C2NZr6, (101)-oriented film, about 10 Å thick ({301} on the underlying tetragonal axes), with Si for the outermost C by DFT-PBEsol → average nearest-neighbour interatomic distance 2.298 Å, thickness excluding van der Waals radii 9.901 Å, minimum distance d_min from a substitution site to any atom in the rest of the slab 2.638 Å